Calculated properties

crystal  space group  method  calculated energy band gap [eV]
InSbTe3  P21/m  r²SCAN+rVV10  0.00